crystal, case, method, remark, result
hydrogen-passivated Si0.5Ge0.5(100)-2×1 surface (one H on each dimer atom), "surface Si atom (bonded to H, Si and Ge, and to C of the adsorbate; 0.1 Å above the adsorbate-free surface's top heavy atom) beside reacted CO (inserted into a surface Ge-Si bond), coverage = 0.82/nm2", PBEsol ΔSCF on r2SCAN+rVV10 geometries, one random arrangement of the alloy; other products may be lower, "core-level Si 2p3/2 binding energy (from the vacuum level of the adsorbate-free surface, calibrated to one measured line) 104.27 eV; core-level Si 2p3/2 binding-energy shift (relative to the substrate's own line) 0.19 eV"
sphalerite-structure Al0.67Sc0.33N:Lu (12.5 at.% of cations), "zero stress, one Al26Sc16Lu6N48 special quasirandom structure (SQS)", DFT (LDA), not checked against measurements, energy relative to the wurtzite phase 147.5 meV per formula unit
a-In-Zn-O (cation ratio In:Zn = 5:1), "In atom (bonded to 6 O; 3.99 Å from the defect) at an O vacancy holding one H (charge +1; as H on metal; the missing O was bonded to 4 In; nearest metals In at 2.2 Å, In at 2.3 Å, In at 2.5 Å, In at 2.7 Å and Zn at 2.9 Å)", DFT-r2SCAN, "such values missed their lab check, which had only other elements; a learned potential made the glass", quadrupole coupling C_Q of ¹¹⁵In -103 MHz; field-gradient asymmetry η 0.85
a-Ga-Zn-O (cation ratio Ga:Zn = 1:2), "Ga atom (neighbours O at 1.82, 1.83, 1.87 and 1.90 Å; nearest metal Zn at 3.03 Å; 4.18 Å from the defect) at interstitial H (charge 0; as H on metal; nearest metals Zn at 1.7 Å, Ga at 1.9 Å, Ga at 2.7 Å, Zn at 2.9 Å and Ga at 2.9 Å)", DFT-r2SCAN, a learned potential made the glass; the structure isn't a minimum in HSE06; this method's Ga and In couplings were 30 to 70% too small in two measured radicals; the isotropic part lacks core polarization; this form is never the stable one in HSE06, isotropic ⁶⁹Ga hyperfine coupling 23.4 MHz; principal ⁶⁹Ga hyperfine value (smallest in size) 19.4 MHz; principal ⁶⁹Ga hyperfine value (middle in size) 19.8 MHz; principal ⁶⁹Ga hyperfine value (largest in size) 31.0 MHz